First-principles data

compound  space group  functional  result
MgHf3Pt2  Pmc21  r²SCAN  electronic density of states N(EF) with SO coupling 0.55 per eV per atom; cohesive energy Ec including the spin-orbit interaction 5.84 eV per atom
Rh7Ir2  P-31m  r²SCAN  electronic density of states N(EF) with SO coupling 1.07 per eV per atom; cohesive energy Ec including the spin-orbit interaction 5.53 eV per atom
HfMnAs2  P-6m2  r²SCAN  electronic density of states N(EF) with SO coupling 0.49 per eV per atom
Ru2SnGe  P4/mmm  r²SCAN  electronic density of states N(EF) with SO coupling 0.19 per eV per atom